When Ba2Hg17 (R-3m) (no spin) is calculated with DFT-r2SCAN, the volume is 28.0 Å^3/atom. We ran DFT-r2SCAN on tetragonal Zn₄SbPI₂ (I4̄) and found that its volume is 28.4 Å^3/atom. When orthorhombic CaSiH (Cmcm) is calculated with DFT-r2SCAN, the volume is 16.9 Å^3/atom. When γ-tin nitride is calculated with DFT-HSE06, the volume is 13.0 Å^3/atom.